Compound	System	Theory	Remark	Infrared intensity (per cell, field normal to the surface) [km/mol]
OH-terminated α-cristobalite SiO2(101) with 4.9 single Si-OH groups per nm²	band of the Si-O stretch of O bonded to Ru and Si (mixed with the bend of CH bonded to two C and Ru; C-C stretch of CH bonded to two C and Ru; 2 modes per cell) at the reacting site before the step O-Ru(C5H5)* + H2O → O-Ru(OH)* + CpH (earlier: RuCp2 binds at O-H and loses Cp as CpH), 1.6 nm² cell	rev-vdW-DF2	not checked against measurements	77